Calculated properties

pristine Ta(110), surface Ta atom (bonded to 10 Ta, and to Br of the adsorbate; level with the adsorbate-free surface's top heavy atom; one of 3 alike) beside reacted HBr (split into Br (on Ta) and H (on Ta)), 0.81 nm⁻² coverage; RPBE ΔSCF on r2SCAN+rVV10 geometries (remark: other products may be lower); Ta 4f7/2 core-level binding energy relative to EF (calibrated against one experimental peak) 22.01 eV; tantalum 4f7/2 core-electron binding energy shift (ΔCEBE) from the same level in the substrate 0.45 eV
pristine Ru(0001), Ta atom (bonded to 4 N, and to Ru of the surface) of intact adsorbed Ta(NtBu)(NEt2)3, 0.63 nm⁻² coverage; RPBE ΔSCF on r2SCAN+rVV10 geometries (remark: its lab check passed, but had no case like this; its calibration, in a metal, may not carry over; less sure for a transition metal in a compound); Ta 4f7/2 core-level binding energy relative to EF (calibrated against one experimental peak) 23.32 eV
bare cubic TaN(100), distorted, surface Ta atom (bonded to 5 N, and to Cl and Mo of the adsorbate; 0.5 Å below the adsorbate-free surface's top heavy atom; one of 2 alike) beside reacted MoOCl4 (split into Cl4Mo (on N and Ta) and O (on Ta)), coverage 0.65 per nm²; r2SCAN ΔSCF on r2SCAN+rVV10 geometries (remark: its lab check passed, but had no case like this; the thin slab distorts; the surface is metastable, as it has a lower form; the slab is probably too thin, so it may be 0.4 eV off; its calibration, in a metal, may not carry over; other products may be lower); Ta 4f7/2 core-level binding energy relative to EF (calibrated against one experimental peak) 24.09 eV
amorphous InGaZnO4 surface with OH at an areal density of 6.9 nm⁻², Ta atom (in C8H20N2OTa; bonded to 2 N and O, and to 3 O of the surface) of the adsorbed product of the step O-Ta(NtBu)(NEt2)2* + H2O → O-Ta(NtBu)(NEt2)(OH)* + HNEt2 (earlier: Ta(NtBu)(NEt2)3 binds at O-H and loses NEt2 as HNEt2), 0.86 nm⁻² coverage; r2SCAN ΔSCF on r2SCAN+rVV10 geometries (remark: its lab check passed, but had no case like this; one small patch, and a learned potential made the glass; the surface is metastable, as it has a lower form; its calibration, in a metal, may not carry over; the product may have lower forms; less sure for a transition metal in a compound); binding energy Eb of the tantalum 4f7/2 level with respect to the vacuum level of the surface without adsorbates (calibrated to one measured line) 28.96 eV
SiO2(101) (α-cristobalite, single SiOH: 4.9 nm⁻²), Ta atom (bonded to 5 I, and to O of the surface) of intact adsorbed TaI5, 0.61 nm⁻² coverage; r2SCAN ΔSCF on r2SCAN+rVV10 geometries (remark: its lab check passed, but had no case like this; its calibration, in a metal, may not carry over; less sure for a transition metal in a compound); binding energy Eb of the tantalum 4f7/2 level with respect to the vacuum level of the surface without adsorbates (calibrated to one measured line) 32.00 eV
amorphous Ta2O5 surface with OH at an areal density of 4.7 nm⁻², surface Ta atom (bonded to 5 O, and to N of the adsorbate; 3.7 Å below the adsorbate-free surface's top heavy atom) beside intact adsorbed pyridine, 0.79 nm⁻² coverage; HSE06 ΔSCF on r2SCAN+rVV10 geometries (remark: its lab check passed, but had no case like this; one small patch, and a learned potential made the glass; the surface is metastable, as it has a lower form; its calibration, in a metal, may not carry over; less sure for a transition metal in a compound); binding energy Eb of the tantalum 4f7/2 level with respect to the vacuum level of the surface without adsorbates (calibrated to one measured line) 30.88 eV
adsorbate-free β-Si3N4(0001), Ta atom (bonded to 4 N and H, and to N of the surface) of intact adsorbed Ta(NtBu)(NEt2)3, 0.67 nm⁻² coverage; HSE06 ΔSCF on r2SCAN+rVV10 geometries (remark: its lab check passed, but had no case like this; the surface is metastable, as it has a lower form; its calibration, in a metal, may not carry over; less sure for a transition metal in a compound); binding energy Eb of the tantalum 4f7/2 level with respect to the vacuum level of the surface without adsorbates (calibrated to one measured line) 30.55 eV